thermal ALD of IrAl on Al/Ir-terminated IrAl(110) from Ir(EtCp)(cod), then Al(CH3)3, doses: 10 Pa for 2 s then 100 Pa for 10 s, with 5 s purges, cod: 1,5-cyclooctadiene / a mean-field microkinetic model on optB88-vdW//rev-vdW-DF2 (worse than guessing on published processes) (remark: this model missed its lab check; the model has no sink for the precursor's carbon, so any that stays limits growth; no growth of IrAl, with solid C favoured; that may be false, as this functional puts deposition too far uphill; not yet steady) / net Al growth per cycle (400 °C) 0.0097 atoms/nm²
rearranged bare m-HfO₂ (001), recoil ejection of O from the surface, O sitting 2.13 Å below the top atom, 4-fold coordinated to substrate Hf, kicked straight out along the normal, lateral cell area 1.06 nm², 0 K / r2SCAN molecular dynamics (remark: not checked against measurements; it probably has to squeeze past another atom) / threshold recoil energy 13.5 eV / ratio of the threshold recoil energy to the frozen-atom removal energy 1.39
a free-standing (110) film of 10 cation layers cut from zinc blende (F-43m) ZnO, indexed on a 4.5 × 4.5 × 4.5 Å cell, 2×2 cell, with 6 H2O taken up on each face per 58 Å² cell / LDA on r2SCAN+rVV10 geometries (remark: the same calculation in r2SCAN+rVV10 missed its lab check) / surface energy (mean of both faces, relative to the crystal and free H2O at 0 K) -1.1 J/m² / energy change from the bare film (per H2O taken up, negative if favorable) -1.395 eV
amorphous In-Ga-Zn oxide (In:Ga:Zn = 2:3:1), O atom (neighbours Ga at 1.83 Å (which has 4 O), Zn at 1.93 Å (4 O), Zn at 2.02 Å (4 O), Zn at 2.19 Å (5 O)), defect-free, quenched sample 2, 1 eV broadening, energy scale calibrated to ZnO's measured peak / LAK with a full core hole on r2SCAN geometries (remark: not checked against measurements; a learned potential made the glass) / peak cross-section of the O K-edge absorption (1st of 2 peaks) 1.39 Mb / peak cross-section of the O K-edge absorption (2nd of 2 peaks) 0.36 Mb
MgO, boron dopant on a magnesium site paired with a titanium dopant on a magnesium site, charge -1, spin 1, about Cs symmetry, nucleus: B with 1 O at 1.35 Å, 1 Ti at 2.17 Å and 2 Mg at 2.51 Å, part of the defect, 2.17 Å from the atom with the most spin / r2SCAN on HSE06 geometries / net spin on the atom (in its Voronoi cell) 0.436 electrons
cubic Sc₂O₃, aluminum dopant on a scandium site paired with an interstitial hydrogen atom, defect charge +1, at the Sc position coordinated by 6 oxygen atoms at 2.12 Å / DFT-r2SCAN / Bader charge of O (one atom 3.7 Å from the defect's centre) -1.38 e / Bader charge of O (one atom 3.8 Å from the defect's centre) -1.38 e / Bader charge of Sc (one atom 3.9 Å from the defect's centre) 2.08 e / Bader charge of Sc (one atom 4.0 Å from the defect's centre) 2.07 e / Bader charge of O (one atom 4.3 Å from the defect's centre) -1.37 e / Bader charge of O (one atom 4.7 Å from the defect's centre) -1.37 e
amorphous oxide of In and Ga in the atomic ratio 1:2, O atom (bonded to 2 In and 2 Ga; to 1 In and 2 Ga without the defect; 3.36 Å from the defect) at interstitial H (charge +1; as a hydroxyl; nearest metals Ga at 2.5 Å, In at 2.6 Å, Ga at 2.7 Å, Ga at 2.8 Å and In at 3.2 Å) / LAK on r2SCAN geometries (remark: such values missed their lab check; a learned potential made the glass) / quadrupole coupling C_Q of ¹⁷O -3.33 MHz
half-monolayer (2×1) phase of O in triply coordinated sites on Mo(110), surface Mo atom (bonded to O and 10 Mo, and to Cl of the adsorbate; 1.1 Å below the adsorbate-free surface's top heavy atom; one of 3 alike) beside intact adsorbed WCl5, adsorbed at a surface density of 0.89 × 10¹⁴ per cm² / r2SCAN ΔSCF on r2SCAN+rVV10 geometries (remark: its lab check passed, but had no case like this; partly dissociated, with a bond stretched by over 18%; at best metastable, as a reacted form is lower) / initial-state part of the Mo 3d5/2 shift (relative to the substrate's own line) 0.32 eV
(101)-oriented alpha-cristobalite SiO₂ with 4.9 Q3 Si-OH surface sites per nm², band of the rock of CH3 bonded to N (mixed with the antisymmetric deformation of CH3 bonded to N; the highest in wavenumber of 3 such; 3 modes per cell) at the reacting site after the step Ge-O-H* + Hf(NMe2)4 → Ge-O-Hf(NMe2)3* + HNMe2 (earlier: GeCl4 binds at O-H and loses Cl as HCl, then H2O replaces the grafted group's Cl with OH, releasing HCl (three times)), 1.6 nm² surface cell / r2SCAN+rVV10 (remark: the product may have lower forms) / share of the named motion in the band 68 %
wurtzite BeO (P63mc), F on O's site next to a vacancy of Be, in its lowest form at each charge / DFT-HSE06 (remark: the spin is unsure; not checked against measurements) / lowest principal value of the elastic dipole (positive if it expands the crystal) (charge +1, Fermi level at the valence band top) 0.7 eV / middle principal value of the elastic dipole (positive if it expands the crystal) (charge +1, Fermi level at the valence band top) 3.5 eV / highest principal value of the elastic dipole (positive if it expands the crystal) (charge +1, Fermi level at the valence band top) 7.9 eV
β-Si₃N₄(0001) with 6.0 NH₂/nm² and 6.0 NH/nm², band of the antisymmetric N-H stretch of hydrogen-bonded NH2 bonded to Hf and Si (one mode per cell) at the reacting site after the step N-HfCl3* + N2H4 → N-HfCl2(NHNH2)* + HCl (earlier: HfCl4 binds at N-H and loses Cl as HCl), 1.5 nm² surface cell / DFT-PBEsol (remark: not checked against measurements; the product may have lower forms; rough, from few k-points) / infrared intensity (per cell, summed over both in-plane directions) 16 km/mol
NbN (No. 187), O trapped at a vacancy of Nb, O with 2 Nb and 4 N neighbors / DFT-r2SCAN / Bader charge of O -1.03 e / Bader volume of O 9.6 Å³
AlMo₃ (No. 223), yttrium dopant on an aluminum site / RPBE on r2SCAN geometries (remark: not checked against measurements) / solution energy (against bulk Y and bulk Al) 3.67 eV
lone B ad-atom on Ir(100) / r2SCAN+rVV10 (remark: not checked against measurements) / adsorption energy from the free atom (negative if bound) -7.931 eV
the aqueous oxidation of the Si-Si bond of SiH(SiH3)F-SiH3 (a cluster model of silicon) by peracetic acid with HF, 3 further explicit waters, etchant at 1 mol/L, its parts already together, multistep oxidation / B3LYP-D4/C-PCM (remark: this method missed its lab check) / Gibbs energy rise at 25 °C (between the two points that set ωB97M-V's barrier) 62.5 kJ/mol
an As vacancy near the interface of HfO2 on GaAs(110), 3.1 Å into the GaAs from interface 1, the upper (110) face of GaAs against HfO2, at a site bonded to 4 Ga / DFT-HSE06 (remark: one site in one model; one charge is only metastable; the defect moves or rebonds away from this site; this method missed its lab check) / transition level above valence band of GaAs (-1/-2) 1.37 eV / transition level below conduction band of GaAs (-1/-2) -0.12 eV / transition level above valence band of amorphous HfO2 (-1/-2) 4.82 eV / transition level below conduction band of amorphous HfO2 (-1/-2) 0.74 eV
I transfer from Al(N(CH₃)₂)I* to the Al-terminated D023-ZrAl₃(110) surface, forming Al(N(CH₃)₂)* + I* / optB88-vdW//rev-vdW-DF2 (remark: the same calculation in rev-vdW-DF2 missed its lab check) / activation barrier from the adsorbed reactant 0.42 eV
otherwise hydrogen-terminated Ge(110) surface, reaction I* + H* → HI(g) (recombinative desorption) at two bonded surface atoms (Ge-I and Sn-H), 1.36 nm² supercell / RPBE//r2SCAN+rVV10 (remark: not checked against measurements) / reaction energy (to the separated products) 1.01 eV / reaction energy (to the adsorbed products, before desorption) 1.18 eV / desorption energy of the gaseous product -0.17 eV
gas-phase oxidative addition IrCp + CH3OH → IrH(CH3O)Cp / ωB97X-D3(BJ) / O-H distance (broken bond, in the product) 2.33 Å / O-H Mayer bond order (broken bond, in the product) 0.00 / Ir-O distance (new bond in the product) 1.91 Å / Ir-O Mayer bond order (new bond in the product) 0.94 / Ir-H distance (new bond in the product) 1.60 Å / Ir-H Mayer bond order (new bond in the product) 0.93
Si–Ge bond oxidation in Si(OH)₃-Ge(SiH₃)₃ (SiGe cluster model) by aqueous H₂O₂, 3 extra explicit H2O, [etchant] = 1 M, multistep oxidation pathway / PBE0-D3(BJ)/SMD//B3LYP-D4 (remark: this method missed its lab check; the change with temperature is unreliable; ωB97M-V's barriers for Ge and SiGe are far above those from measured etch rates) / log10 of the Eyring rate per bond in s⁻¹ (80 °C, 1 mol/L of etchant) 0.9
clean W(110), band of the symmetric W-O stretch of O bonded to Mo and two W (mixed with the Mo-O stretch of O bonded to Mo and two W; one mode per cell) at the reacting site after the step MoO2Cl2 → MoO2Cl* + Cl*, 1.1 nm² surface cell / r2SCAN+rVV10 (remark: not checked against measurements; the product may have lower forms) / infrared intensity (per cell, field normal to the surface) 1.3 km/mol
cleavage of the Si–C bond in Si(OH)F₂-CH₃, a molecular model of low-k organosilicate glass, by aqueous HF, 3 extra explicit H2O, [etchant] = 1 M, associative pathway / ωB97M-V/C-PCM//B3LYP-D4 (remark: this method missed its lab check) / Gibbs energy of the product complex relative to the separated reactants (25 °C) -66.3 kJ/mol
gaseous ZrH(vinyl)2, name: hydridodivinylzirconium / ωB97M-V//ωB97X-D3(BJ) (remark: not checked against measurements) / adiabatic ionization energy 6.18 eV
amorphous oxide of Ga and Zn in the atomic ratio 5:1, O atom (bonded to 3 Ga; 2.89 Å from the defect) at interstitial H (charge +1; as a hydroxyl; nearest metals Ga at 2.3 Å, Ga at 2.4 Å, Ga at 2.7 Å, Ga at 2.9 Å and Ga at 3.0 Å) / DFT-r2SCAN (remark: not checked against measurements; a learned potential made the glass; without the cell's charged background, about 0.2 eV higher per unit of positive charge; with the core hole its sign may differ) / initial-state O 1s binding-energy shift (relative to its element's mean in the defect-free film) 0.31 eV / initial-state O 1s binding-energy shift (relative to the same atom without the defect) 0.02 eV